Simulation summary

compound & case & method & remark & result \\
\hline
clean W(110) & reaction [C2H3O2]* + WCl5 → Cl* + [C2H3O2]WCl4* at a full inhibitor layer of acetic acid (bound by AcOH → C2H3O2* + ½ H2; 7.4 per nm²), 1.48 nm² cell & rev-vdW-DF2//r2SCAN+rVV10 & not checked against measurements; from a constrained structure, not a true saddle & transition-state energy relative to the separated reactants 3.17 eV \\
a-HfO$_{2}$ (6.7 OH/nm²) & reaction O-H* + HfCp2Cl2 → O-Hf(C5H5)Cl2* + CpH (HfCp2Cl2 = dichlorobis(cyclopentadienyl)hafnium) at a full inhibitor layer of aniline (bound by aniline + OH* → C6H6N* + H2O; 4.2 per nm²), 1.19 nm² cell & rev-vdW-DF2//r2SCAN+rVV10 & not checked against measurements; from a constrained structure, not a true saddle; one patch of a glass that a learned potential made & transition-state energy relative to the separated reactants 5.09 eV; E$_{a}$ from the adsorbed state 5.72 eV; increase in TS energy caused by the inhibitor, relative to the uninhibited surface, each at its best site 5.51 eV \\
clean Mo(110) & reaction MoCl5 → MoCl4* + Cl* at a full inhibitor layer of 1-octanethiol (bound by OctSH → C8H17S* + ½ H2; 5.9 per nm²), less one molecule per cell,, 1.54 nm² cell & rev-vdW-DF2//r2SCAN+rVV10 & not checked against measurements; the inhibitors move aside, over an unknown barrier; the reference layer relaxed to a lower form; the top may be a constrained point on the way into the layer & transition-state energy relative to the separated reactants -0.14 eV \\
a-Al$_{2}$O$_{3}$ (7.2 OH/nm²) & reaction O-H* + Mo(PhEt)2 → O-Mo(PhEt)(PhEt·H)* (Mo(PhEt)2 = bis(ethylbenzene)molybdenum) at a full inhibitor layer of ethanol (bound by EtOH + OH* → C2H5O* + H2O; 5.4 per nm²), 1.11 nm² cell & optB88-vdW//r2SCAN+rVV10 & not checked against measurements; a spectator ligand has slipped on or left its metal; from a constrained structure, not a true saddle; one patch of a glass that a learned potential made; the slab has a lower form & transition-state energy relative to the separated reactants 2.39 eV; increase in TS energy caused by the inhibitor, relative to the uninhibited surface, each at its best site 2.36 eV \\
β-Si$_{3}$N$_{4}$(0001) with mixed NH$_{2}$ (6.0 per nm²) and NH (6.0 per nm²) termination & reaction N-H* + HfCl4 → N-HfCl3* + HCl (first ligand exchange), 1.50 nm² cell & ωB97M-V//r2SCAN+rVV10 & r2SCAN+rVV10 missed its lab check on barriers; a lower path may exist & transition-state energy relative to the separated reactants -0.64 eV; reverse barrier from an intermediate 0.74 eV \\
a-SiO$_{2}$ (4.1 OH/nm²) & reaction O-H* + HfI4 → O-HfI3* + HI at a full inhibitor layer of acetic acid (bound by AcOH + OH* → C2H3O2* + H2O; 3.4 per nm²), less one molecule per cell,, 1.45 nm² cell & rev-vdW-DF2//r2SCAN+rVV10 & not checked against measurements; an unconfirmed saddle; one patch of a glass that a learned potential made; the slab has a lower form & transition-state energy relative to the separated reactants -0.62 eV; E$_{a}$ from the adsorbed state 0.49 eV; increase in TS energy caused by the inhibitor, relative to the uninhibited surface, each at its best site -0.03 eV \\
clean TiN(100) & reaction Mo(C6H6)2 → C12H11Mo* + H* (by C-H scission, on the surface's metal atoms) at a full inhibitor layer of acetylacetone (enol) (bound by Hacac → C5H7O2* + ½ H2; 3.4 per nm²), less one molecule per cell,, 1.78 nm² cell & optB88-vdW//r2SCAN+rVV10 & not checked against measurements; a structure isn't fully relaxed; from a constrained structure, not a true saddle & transition-state energy relative to the separated reactants 2.44 eV; increase in TS energy caused by the inhibitor, relative to the uninhibited surface, each at its best site 2.12 eV \\
AlN(0001), with NH2 on three in four of the top Al atoms and NH3 on the rest & reaction Mo(C6H6)2 → Mo(C6H6)* + C6H6, 1.00 nm² cell & HSE06-D3(BJ)//r2SCAN+rVV10 & r2SCAN+rVV10 missed its lab check on barriers; a lower path may exist; a structure isn't fully relaxed; from a constrained structure, not a true saddle; the polar slab has an unscreened field & transition-state energy relative to the separated reactants 1.77 eV \\
bare Pt(111) & reaction [C5H14NSi]* + Hf(NMe2)4 → NMe2* + [C5H14NSi]Hf(NMe2)3* (Hf(NMe2)4 = tetrakis(dimethylamido)hafnium) at a full inhibitor layer of (dimethylamino)trimethylsilane (bound by SiMe3(NMe2) → SiC5H14N* + ½ H2; 1.8 per nm²), 1.67 nm² cell & rev-vdW-DF2//r2SCAN+rVV10 & not checked against measurements & transition-state energy relative to the separated reactants 1.13 eV; E$_{a}$ from the adsorbed state 1.75 eV; reaction energy from the separated reactants to the adsorbed products 0.49 eV \\
disordered RuO2 layer on Ru(0001), with 3.8 OH per nm² (a model of ruthenium's native oxide) & reaction [C2H3O2]* + HfCl4 → Cl* + [C2H3O2]HfCl3* at a full inhibitor layer of acetic acid (bound by AcOH + OH* → C2H3O2* + H2O; 3.8 per nm²), 1.57 nm² cell & r2SCAN+rVV10 & not checked against measurements; from a constrained structure, not a true saddle; one patch of a glass that a learned potential made & transition-state energy relative to the separated reactants -0.29 eV; E$_{a}$ from the adsorbed state 1.82 eV \\
clean Cu(111) & reaction Hf(NMe2)4 → Hf(NMe2)3* + NMe2* (Hf(NMe2)4 = tetrakis(dimethylamido)hafnium) at a full inhibitor layer of 1-octanethiol (bound by OctSH → C8H17S* + ½ H2; 6.1 per nm²), 1.48 nm² cell & r2SCAN+rVV10 & not checked against measurements; a structure isn't fully relaxed; a surface atom is drawn up, over an unknown barrier; from a constrained structure, not a true saddle; its electronic state is in doubt & transition-state energy relative to the separated reactants 3.67 eV; E$_{a}$ from the adsorbed state 4.16 eV \\
clean Ru(0001) & reaction HfCp(NMe2)3 → C11H22HfN3* + H* (by C-H scission; HfCp(NMe2)3 = (cyclopentadienyl)tris(dimethylamido)hafnium) at a full inhibitor layer of 1,3-dimethylimidazol-2-ylidene (bound by IMe → C5H7N2* + ½ H2; 3.8 per nm²), 1.57 nm² cell & rev-vdW-DF2//r2SCAN+rVV10 & not checked against measurements; from a constrained structure, not a true saddle & transition-state energy relative to the separated reactants 3.36 eV; E$_{a}$ from the adsorbed state 3.95 eV; increase in TS energy caused by the inhibitor, relative to the uninhibited surface, each at its best site 5.69 eV \\
clean Si(111)-2x2, adatom model & reaction PH3(g) → PH2* + H* (dissociative adsorption; PH2 goes to the Si rest atom and H to the Si adatom) at an adatom and the nearest rest atom (bare Si and bare Si), 1.54 nm² cell & r2SCAN+rVV10 & this method missed its lab check on barriers; the path was followed in a higher electronic state & transition-state energy relative to the separated reactants -0.38 eV; barrier for the reverse reaction 1.64 eV \\
amorphous carbon hydrogenated to 36 at.% H (model composition C$_{96}$H$_{54}$) & reaction C=C + HF → C(F)-CH of one molecule with one C=C bond, lowest found in a search over such bonds & PBE0-D3(BJ) on r2SCAN+rVV10 geometries & barely checked against measurements; the glass is a bond-switching model; probably about 0.2 eV too low, to judge by coupled cluster on molecules & energy of the transition state with respect to the separated reactants (free molecule and glass) 0.81 eV \\
amorphous WO3 with 4.1 OH per nm² (a model of tungsten's native oxide) & reaction Ru(PhEt)(Et-chd) → C16H21Ru* + H* (by C-H scission; Ru(PhEt)(Et-chd) = (1-ethyl-1,4-cyclohexadiene)(ethylbenzene)ruthenium), 1.46 nm² cell & rev-vdW-DF2//r2SCAN+rVV10 & r2SCAN+rVV10 missed its lab check on barriers; a lower path may exist; one patch of a glass that a learned potential made; the path was followed in a higher electronic state & transition-state energy relative to the separated reactants 0.31 eV \\
clean Co(0001) & reaction MoO2Cl2 → MoOCl2* + O* at a full inhibitor layer of acetylacetone (enol) (bound by Hacac → C5H7O2* + ½ H2; 2.7 per nm²), 1.47 nm² cell & rev-vdW-DF2//r2SCAN+rVV10 & not checked against measurements; the inhibitors move aside, over an unknown barrier; the top may be a constrained point on the way into the layer & transition-state energy relative to the separated reactants 0.46 eV; increase in TS energy caused by the inhibitor, relative to the uninhibited surface, each at its best site 1.92 eV \\